- AlPSiS [P3m1], two-dimensional crystal, 1 monolayer: PBEsol+D3(BJ) (remark: doubtful) EA 4.15 eV
- YAuCuIn intermetallic [F4̄3m]: PBEsol density of states N(E) averaged over approximately E_F ± 0.2 eV 0.375 states/eV per atom, avg. Fermi velocity v_F 7.122 10⁵ m/s, Hill shear modulus 29.20 GPa, Hill-averaged Young's modulus 80.01 GPa, C11 127.9 GPa, C12 90.12 GPa
- iridium rhodium sulfide IrRh₂S₈ [P1̄]: r2SCAN mean atomic volume 16.7 Å^3/atom
- Mg3La3PdAu2 [P-62m], (10-10) surface, 13.4 Å film: HSE06 work function Φ 2.86 eV